compound	symmetry	theory	result
SrCaAuBi	F-43m	DFT-PBEsol	shear modulus (Hill average) 21.74 GPa; Young's modulus (Hill average) 56.00 GPa; elastic constant C11 87.44 GPa; elastic constant C12 22.42 GPa; elastic constant C44 16.51 GPa
ScRhGa	P-6m2	PET-MAD-S 1.6 (machine-learned potential)	shear modulus (Hill average) 40.34 GPa; Young's modulus (Hill average) 109.0 GPa; elastic constant C11 221.2 GPa; elastic constant C12 159.7 GPa; elastic constant C13 53.65 GPa; elastic constant C33 167.0 GPa
Sc₅Au	No. 12	PET-MAD-S 1.6 (machine-learned potential)	shear modulus (Hill average) 34.00 GPa; Young's modulus (Hill average) 86.29 GPa; Poisson's ratio (Hill average) 0.269; longitudinal speed of sound in a polycrystal 4.630 km/s; transverse speed of sound in a polycrystal 2.602 km/s; elastic Debye temperature 302.1 K
In₂AlGaTe₄	No. 1	PET-OMAD-S (machine-learned potential)	shear modulus (Hill average) 11.86 GPa; Young's modulus (Hill average) 29.92 GPa; Poisson's ratio (Hill average) 0.262; longitudinal speed of sound in a polycrystal 2.499 km/s; transverse speed of sound in a polycrystal 1.420 km/s; elastic Debye temperature 152.1 K